Computed values

formula & symmetry & system & theory & electron work function [eV] \\
\hline
Cu3Al & P3m1, #156 & (11-20) surface plane, 5.3 Å thick layer & HISS & 4.15 \\
TaRh2Al & I4/mmm, #139 & (100) surface plane, 4.0 Å thick layer & GGA-PBEsol & 4.65 \\